ScBi₂RuO₆ (R3) was studied in DFT-PBE, where its density of states within about 0.2 eV of the Fermi level equals 0.473 states/eV per atom, its spin polarisation near the Fermi level equals -97.66 % and its largest spin moment on one atom equals 0.760 μB.
Ag₃Co (Imm2) (constrained to the Ru₃Co lattice) was studied in DFT (LDA), where its density of states within about 0.2 eV of the Fermi level equals 0.809 states/eV per atom, its mean Fermi velocity equals 2.980 10⁵ m/s, its spin polarisation near the Fermi level equals -57.19 % and its largest spin moment on one atom equals 1.241 μB.
Within r2SCAN+rVV10, ZrTi4N5 (Immm) is found to have a density of states within about 0.2 eV of the Fermi level of 0.387 states/eV per atom.
Within DFT-PBEsol, SrCdO₂ (P4/mmm) is found to have a density of states within about 0.2 eV of the Fermi level of 0.104 states/eV per atom, a shear modulus (Hill average) of 38.11 GPa, a Young's modulus (Hill average) of 100.5 GPa, an elastic constant C11 of 227.8 GPa, an elastic constant C12 of 134.3 GPa and an elastic constant C13 of 15.99 GPa.
ordered PtNiGe₀.₅Si₁.₅ (Pm) (+1% axial strain in the [010] direction) was studied in DFT-r2SCAN, where its density of states within about 0.2 eV of the Fermi level equals 0.219 states/eV per atom.
Within DFT (LDA), MnFePdNi (Pmm2) is found to have a density of states within about 0.2 eV of the Fermi level of 1.319 states/eV per atom, a mean Fermi velocity of 2.025 10⁵ m/s, a spin polarisation near the Fermi level of 35.45 % and a largest spin moment on one atom of 2.383 μB.
AuAlTe₂ (P3m1) (-3.6% isotropic strain within the (0001) plane) was studied in r2SCAN+D3(BJ), where its density of states within about 0.2 eV of the Fermi level equals 0.220 states/eV per atom and its mean Fermi velocity equals 3.397 10⁵ m/s.
ordered W₀.₅Mo₀.₅PBr (P6̄m2) (at 1 gigapascals) was studied in r2SCAN+rVV10, where its density of states within about 0.2 eV of the Fermi level equals 0.895 states/eV per atom.
MoCoNiCu (I4̄m2) was studied in DFT (LDA), where its density of states within about 0.2 eV of the Fermi level equals 0.804 states/eV per atom and its mean Fermi velocity equals 2.768 10⁵ m/s.
Within LDA (VWN), LuS2 (P4/nmm) is found to have a density of states within about 0.2 eV of the Fermi level of 0.142 states/eV per atom.
NbMoN₂ (P6̄m2) was studied in DFT-r2SCAN, where its density of states within about 0.2 eV of the Fermi level equals 0.456 states/eV per atom and its mean Fermi velocity equals 4.759 10⁵ m/s.
Within PBEsol+SOC, TaMoS4 (P-6m2) is found to have a density of states within about 0.2 eV of the Fermi level of 0.372 states/eV per atom.